Calculated properties

* ilmenite-type NiMnO3 (R-3): r2SCAN+U max. atomic moment 2.57 μB, saturation magnetisation μ_0M_s 0.25 T, energy of the lowest non-ferromagnetic order relative to the ferromagnetic state -62 meV per magnetic atom; vs experiment: ordered moment 2.2 μB (for Mn, neutron diffraction), saturation magnetisation 0.126 T (ilmenite, 298 K)
* FeSn₄ (P4/mmm): r2SCAN max. atomic moment 2.73 μB, saturation magnetisation μ_0M_s 0.00 T, absolute value of the spin polarization at EF 0.00 %, energy of the lowest non-ferromagnetic order relative to the ferromagnetic state -121 meV per magnetic atom
* YFeGeH (P4/nmm): r2SCAN max. atomic moment 2.70 μB, saturation magnetisation μ_0M_s 0.00 T, absolute value of the spin polarization at EF 0.00 %, energy of the lowest non-ferromagnetic order relative to the ferromagnetic state -23 meV per magnetic atom
* Ag₂CuO(SeO₃) (P2₁/m): r2SCAN+rVV10 max. atomic moment 0.62 μB
* CuMnO₃ (P1): r2SCAN+U max. atomic moment 2.60 μB, saturation magnetisation μ_0M_s 0.50 T, energy of the lowest non-ferromagnetic order relative to the ferromagnetic state -65 meV per magnetic atom
* SrCu₂F₆ (Pmn2₁): r2SCAN max. atomic moment 0.74 μB, saturation magnetisation μ_0M_s 0.00 T, energy of the lowest non-ferromagnetic order relative to the ferromagnetic state -40 meV per magnetic atom
* ZrNbMn₄ (R3m): r2SCAN+rVV10 max. atomic moment 3.08 μB, saturation magnetisation μ_0M_s 0.57 T, absolute value of the spin polarization at EF 24 %
* Fe₂SeS₂ (C2/m): r2SCAN+rVV10 max. atomic moment 3.41 μB, saturation magnetisation μ_0M_s 0.00 T, absolute value of the spin polarization at EF 41 %